| formula | space group | method | remark | RbKNb2O6–CsKNb2O6 mixing energy (P4/mmm endmembers as reference) [meV/atom] |
|---|---|---|---|---|
| tetragonal CsRbK2Nb4O12 | I4/mmm | r2SCAN meta-GGA | doubtful: the cell and its end members may not have kept one structure | 0.974 |